Simulation summary

1. Mn substituting for Al at the Σ5 (210)[001] symmetric tilt grain boundary in NiAl with the CsCl structure, one segregated atom for every 0.73 nm² of boundary: DFT-r2SCAN (remark: not checked against measurements) segregation energy at the most stable site, relative to a substitutional site in bulk NiAl (negative = favorable segregation) -0.38 eV